Calculated properties

1. cubic WAu3 (space group Fm-3m, #225): RPBE (remark: doubtful: the cell and its end members may not have kept one structure) ΔH_mix from the Im-3m end members Au and W 553.9 meV per atom
2. cubic W3Au (space group Fm-3m, #225): DFT-r2SCAN (remark: doubtful: the cell and its end members may not have kept one structure) ΔH_mix from the Im-3m end members Au and W 595.9 meV per atom